DFT results

1. CsLu3O5 (No. 47): r²SCAN E_form -3.35 eV/atom
2. CoBr2·2H2O (No. 12): r²SCAN+rVV10 E_form -0.93 eV/atom